DFT results

crystal	symmetry	case	functional	atomic volume [A^3/atom]
Ir5CrMg2B2	P4/mbm	-	DFT-PBE	13.1
orthorhombic ZnSiN2	-	+1.5% axial strain in the [010] direction	PBE+D3(BJ)	10.4
BaSrCuO3	C2/m	C2/m order with 44% unlike pairs	DFT-PBE	16.3
Si2CGe	R3m	-	SevenNet-l3i5 (machine-learned potential)	15.7
PtTiSi	F-43m	(001) plane strained biaxially by -0.8%	revPBE	17.3
Co3Mn3S8	R-3m	(0001) plane strained biaxially by +2.4%	DFT-PBE	16.0
Ti2ZrN3	I4/mmm	-3% axial strain in the [100] direction	MACE-MPA-0 (machine-learned potential)	10.5
Hg4SeSTe2	P4/mmm	-	PET-OMat-S (machine-learned potential)	26.4
CsCl-type CoSi	-	-	DFT-PBE	10.8
TaZnNa2O4	P-6m2	-	DFT-PBE	14.4
BiAsSe2Te	R3m	-	PBE+D3(BJ)	26.6
CoMn	Pm-3m	(111) plane strained biaxially by +1.5%	DFT-PBEsol	11.3